DFT results

At the r²SCAN+rVV10 level, monoclinic HgAs₂ [#12] shows a DOS(EF) (with SOC) of 0.11 per eV per atom.

At the r²SCAN+rVV10 level, monoclinic C₃H₂Cl₃N₃ [#14] shows an electron effective mass at 5° from the normal to the ab plane of 1.8 mₑ, an electron effective mass along the b axis of 7.8 mₑ and an effective electron mass at 5° to the a direction of 7.9 mₑ.